Computed values

- Ca3Cu2O4Cl2 (space group I4/mmm), (101) surface, 11.4 Å film: SevenNet-l3i5 (machine-learned potential) surface energy σ 0.75 J m⁻²
- HfZr2TiNbN5 (space group Imm2): MACE-MPA-0 (machine-learned potential) volume 11.4 Å3/atom
- tetragonal YOI (yttrium oxide iodide) (space group P4/nmm, #129), nanosheet, 1 layer: DFT-LDA (remark: doubtful: it includes the strain energy of another functional's geometry) enthalpy of formation -3.14 eV atom⁻¹
- cubic Na₆CdCl₈ (space group Fm3̄m, #225): PBEsol+D3(BJ) shear modulus (VRH average) 14.78 GPa, Hill-averaged Young's modulus 37.19 GPa, elastic tensor component C11 58.53 GPa, elastic tensor component C12 9.24 GPa, elastic tensor component C44 10.36 GPa, ν_VRH 0.259
- monoclinic W₃MoSe₃S₃Te₂ (space group Pm, #6): DFT (PBE) theoretical energy band gap 0.53 eV
- Zn2GaAl3O8 (space group P1), neutral Zn vacancy (site 1 of 2), 28-atom cell: DFT (PBEsol) theoretical max. energy gap near E_F 2.497 eV, theoretical gap between the highest occupied and lowest unoccupied levels 0.000 eV
- monoclinic Cu₂In₂SeS₃ (space group C2, #5), silver at the copper position, 1 in 8: DFT (PBEsol) a-axis lattice constant 12.55 Å, length of lattice vector b 5.580 Å, c-axis length 5.583 Å, ⟨d⟩ from the doped site to its 4 NNs 2.506 Å, lattice volume change on a per-atom basis 1.684 %
- trigonal CdHgTe₂ (space group P3m1, #156), (112̄0)-oriented surface, 6.9 Å film: DFT (PBEsol) surface energy σ 0.20 J m⁻²
- orthorhombic InGaAlP₃ (space group Imm2, #44), (010)-oriented surface, 8.0 Å film: optB88-vdW theoretical minimum vertical band gap 1.604 eV
- hexagonal MgS (magnesium monosulfide) (space group P6₃mc, #186), (101̄0)-oriented surface, 10.5 Å film: DFT (PBE) theoretical minimum vertical band gap 0.335 eV
- InGaS3 (space group C2/m): DFT (PBEsol) volume 21.6 Å3/atom
- orthorhombic TiW₂TaSi₄ (space group Pmm2, #25): DFT-LDA average DOS within approximately ±0.4 eV of the Fermi level 0.477 states/eV per atom
- TaVO4 (space group Cmmm), Cl substituting for O (next to 1 Ta and 2 V), 6.25% Cl: r2SCAN meta-GGA average DOS within approximately ±0.4 eV of the Fermi level 0.253 states/eV per atom, degree of spin polarisation around E_F 88.32 %, total spin magnetic moment of the cell 8.999 Bohr magnetons, maximum spin magnetic moment on a single atom 1.577 Bohr magnetons
- MgTe (space group Fm-3m), (110) surface, 8.4 Å film: r2SCAN meta-GGA electron affinity χ 3.72 eV
- hexagonal Ti₃V₂Si₃ (space group P6₃/mcm, #193): r2SCAN meta-GGA a-axis lattice constant 7.313 Å, c-axis length 4.924 Å
- orthorhombic Pt₅NiGe₃Si (space group Amm2, #38), (010)-oriented surface, 6.9 Å film: MACE-MPA-0 (machine-learned potential) surface energy σ 1.07 J m⁻²